Computed values

## TiNiSi2 (Pmmm, orthorhombic), Zn at the Ni position, 1 of 8 replaced
PET-OMat-S (machine-learned potential) results
substitution energy: 0.8 eV